Compound & System & Theory & Remark & Result \\
\hline
dissociation of adsorbed cyclo[C(CH₃)(SiI₃)CHCHCHCH] into adsorbed MeCp and SiI₃ on the Si-terminated (011) surface of PtSi (lattice parameters b < a < c) & - & optB88-vdW//rev-vdW-DF2 & the same calculation in rev-vdW-DF2 missed its lab check & activation barrier relative to the adsorbed reactant 0.97 eV; transition-state energy relative to the gas-phase reactant -0.93 eV \\
Al substituting for Hf paired with an O vacancy at the 180° domain wall on (100) in polar orthorhombic (Pca2₁) HfO₂ & with the tetragonal pattern reversed and the polar layers in register, charge +1, defect at (0, 0, 0) and (-0.25, -0.25, 0.25) of the non-polar parent's cell, 3-fold O site, one defect per 51 Å² of wall, wall moving with oxygen crossing the cation plane & HSE06 on r2SCAN+rVV10 geometries & not checked against measurements & domain-wall propagation barrier in the absence of the defect, at equal wall area 0.097 eV \\
hydroxylated m-ZrO₂(1̄11) with 4.5 bridging OH/nm² & reaction [C2H3O2]* + Ru(tmm)(CO)3 → [C2H3O2]Ru(tmm)(CO)2* + CO (Ru(tmm)(CO)3 = tricarbonyl(trimethylenemethane)ruthenium) at a full inhibitor layer of acetic acid (bound by AcOH + OH* → C2H3O2* + H2O; 4.5 per nm²), 1.33 nm² surface unit cell, gas-phase pressure of 10 Pa & transition-state theory on HSE06-D3(BJ)//r2SCAN+rVV10 & not checked against measurements; with estimated vibrations & log10 of the net rate per site in s⁻¹ at 150 °C, for this reaction in the absence of competing ones -17.9; log10 of the net rate per site in s⁻¹ at 250 °C, for this reaction in the absence of competing ones -14.6; log10 of the net rate per site in s⁻¹ at 350 °C, for this reaction in the absence of competing ones -12.4 \\
amorphous Si₃N₄ surface with 4.3 F atoms and 4.3 NH groups per nm² & reaction F* + Hf(NMe2)4 → NMe2* + HfF(NMe2)3 (Hf(NMe2)4 = tetrakis(dimethylamido)hafnium), 1.16 nm² surface unit cell, gas-phase pressure of 10 Pa & transition-state theory on rev-vdW-DF2//r2SCAN+rVV10 & this method missed its lab check on sticking probabilities; its edge-sharing tetrahedra may be unusually reactive; one patch of a glass that a learned potential made; the slab has a lower form; with estimated vibrations & log10 of the forward rate constant from the adsorbed state (s⁻¹) at 250 °C 2.9 \\